Calculations on orthorhombic Cu8GaGe2 (Immm) with PBEsol yield a volume of 12.7 Å³ per atom.